Crystal & System & Method & Remark & Oxygen-17 quadrupolar coupling C_Q [MHz] & EFG tensor asymmetry \\
\hline
a-InGaZnO$_{4}$ (cooling rate 3 K/ps) & O atom (bonded to 2 Ga and 1 Zn; 2.84 Å from the defect) at an O vacancy holding one H (charge -1; as H on metal; the missing O was bonded to 1 In, 1 Ga and 2 Zn; nearest metals Ga at 1.7 Å, Zn at 1.9 Å, In at 2.4 Å, Zn at 2.5 Å and Ga at 3.5 Å) & DFT-r2SCAN & such values missed their lab check; a learned potential made the glass; it may ionize in a larger cell; metals trap two of the electrons, and in HSE06 such forms are almost never as stable as charge +1 & 4.71 & 0.30 \\